First-principles data

* InSbTe3 [R3m]: HSEsol theoretical band gap 0.2 eV
* Al4Zn2Si5O18 [Cccm, No. 66]: DFT-HSE06 theoretical minimum direct band gap 6.36 eV
* WO2F [C2/c, No. 15]: r2SCAN+U (remark: without scattering by spins) lattice thermal conductivity along the a axis at 300 K from the Boltzmann transport equation with r2SCAN+U 10.90 W/m·K, b-axis lattice thermal conductivity κ_l at T = 300 K from Boltzmann transport theory at the r²SCAN+U level 12.57 W/m·K, c-axis lattice thermal conductivity at 300 K from the Boltzmann transport equation with r2SCAN+U 12.89 W/m·K, maximum directional κ_L at 300 K from the r2SCAN+U phonon Boltzmann transport equation 12.89 W/m·K, average κ_L at 300 K without isotope scattering (r2SCAN+U, phonon BTE) 11.88 W/m·K
* In3Sc7 [Immm, No. 71]: r2SCAN+rVV10 (remark: the magnetic order is undecided) magnetization M 0.4 Bohr magnetons per atom